Simulation summary

Formula  Symmetry  Case  Theory  Remark  Result
Fe3 Mo1  P6₃/mmc, #194  (0001) slab, 8.1 Å slab  DFT (PBEsol)  -  density of states within about 0.2 eV of the Fermi level 1.105 states/eV per atom; spin polarisation near the Fermi level -4.85 %; largest spin moment on one atom 1.388 μB
ordered Cd₀.₅Zn₀.₅Se  Cm, #8  (010) slab, 10.3 Å slab  DFT (PBEsol)  -  ionization energy 5.72 eV
MnP-type PdSi  -  (100) slab, 8.3 Å slab  DFT (PBEsol)  -  surface energy 1.81 J/m²
Ga1 Se1  -  atomically thin sheet  MS2  -  electron affinity 3.58 eV
rhombohedral BaTiO₃  R3m, #160  neutral Ti-on-Ba antisite (TiBa), 35 atoms per supercell, pure elements as reference  MACE-MPA-0 (machine-learned potential)  -  formation energy 2.29 eV
Ag1 Cu1 In4  I422, #97  Mg at the Ag position (MgAg), substitution level 1/4  PW91  doubtful: it includes the strain energy of another functional's geometry  substitution energy -0.02 eV
N4 Nb1 O2 Sc2 Ta1  Amm2, #38  -  r2SCAN+rVV10  -  electron effective mass 0.46 electron masses
ferroelectric LiTaO₃  -  (11-20) slab, 7.8 Å slab  DFT (PBE)  -  electron affinity 3.91 eV